Simulation summary

| Compound | Symmetry | System | Theory | Remark | Result |
|---|---|---|---|---|---|
| one F atom replacing one O atom in amorphous In-Ga-Zn oxide (In:Ga:Zn atomic ratio 1:4:1) | - | per-site values, averaged | r2SCAN | a learned potential made the glass; not checked against measurements; a lower hop is often missed; one hop doesn't show how mobile it is | smallest single-hop migration energy barrier for F at charge +1 1.57 eV |
| amorphous indium gallium oxide with an atomic In:Ga ratio of 1:5 | - | Ga atom (bonded to 4 O; 3.85 Å from the defect) at an O vacancy holding two H (charge 0; as two H on metals; the missing O was bonded to 3 Ga; nearest metals Ga at 2.0 Å, Ga at 2.1 Å, Ga at 2.5 Å, Ga at 3.4 Å and In at 3.5 Å) | LAK on r2SCAN geometries | such values missed their lab check; a learned potential made the glass; the sign means little, as η is near 1 | ⁷¹Ga QCC (C_Q) -13.7 MHz |
| cubic PtAl2 (platinum dialuminide) | Fm-3m, cubic | fluorite, under uniaxial compressive stress in the [110] direction | r2SCAN | past the first instability in r2SCAN | energy increase ΔE over the unstrained state at 6% compressive strain 16.9 meV atom⁻¹; energy increase ΔE over the unstrained state at 7% compressive strain 21.5 meV atom⁻¹; energy increase ΔE over the unstrained state at 7.5% compressive strain 23.8 meV atom⁻¹; energy increase ΔE over the unstrained state at 8% compressive strain 26.0 meV atom⁻¹ |
| amorphous phase of In-Ga-Zn-O with 1:3:6 cation stoichiometry | - | O atom (bonded to 2 Ga and 2 Zn at 1.89 to 2.18 Å), defect-free, melt-quenched sample 6 | r2SCAN with semicore states | such values missed their lab check; a learned potential made the glass | electric quadrupole coupling constant C_Q of the O-17 nucleus -1.69 MHz |
| otherwise clean InAs(110) | - | reaction CH3* + H* → CH4(g) (recombinative desorption) at two bonded surface atoms (In-CH3 and As-H), 1.57 nm² cell | r2SCAN+rVV10 | - | Bader charge of reacting As (TS) -0.62 e; Bader charge of reacting In (TS) 0.91 e; Bader charge of reacting H (TS) 0.02 e; Bader charge of reacting C (TS) -0.38 e |
| rutile germanium dioxide | - | Ag_Ge, charge 0, spin 1/2, about D2h symmetry, nucleus: Ge with 6 O at 1.86 to 1.92 Å, 2.92 Å from the atom with the most spin, mean of 2 alike | DD-PBE0 on HSE06 geometries | the isotropic part lacks core polarization | ⁷³Ge Fermi contact hyperfine interaction 2.15 MHz; ⁷³Ge axial hyperfine parameter b (defined by A∥ = a + 2b) -0.06 MHz |
| gas-phase reaction Mo(cyclo[CH2CHCHCHCHCHCH])(CO)2 + Si(OH)(OSiH3)3 → MoH(OSi(OSiH3)3)(cyclo[CH2CHCHCHCHCHCH])(CO)2 | - | second reactant: a molecular model of a lone silanol; surface modeled: silica | ωB97X-D3(BJ) | - | entropy change from separated reactants to the transition state on the singlet potential energy surface at 298 K and 1 bar -215.8 J/(mol K); zero-point energy correction to the activation enthalpy from separated reactants (singlet pathway) -6.2 kJ/mol |
| amorphous In-Ga-Zn oxide (In:Ga:Zn = 10:1:1) | - | Zn atom (bonded to 4 O; to 5 O without the defect; 2.61 Å from the defect) at an O vacancy (charge 0; the missing O was bonded to 2 In, 1 Ga and 1 Zn; nearest metals In at 1.4 Å, Ga at 1.7 Å, In at 2.5 Å, Zn at 2.6 Å and In at 3.5 Å) | r2SCAN | not checked against measurements; a learned potential made the glass; with the core hole its sign may differ | ΔEB(Zn 1s, initial state) with respect to the pristine-film Zn average -0.24 eV; defect-induced initial-state shift in the Zn 1s binding energy of the same atom 0.12 eV |